Task: estimate the DD-RSH-CAM result for Se vacancy in CaYCuTeSe2 (Cmcm) (remark: further charges may be stable).
Answer: (+/2+) level relative to the valence band maximum 0.67 eV, (+/2+) level's depth below the conduction band minimum 1.07 eV, (0/+) level relative to the valence band maximum 0.94 eV and donor ionization energy (0/+) 0.81 eV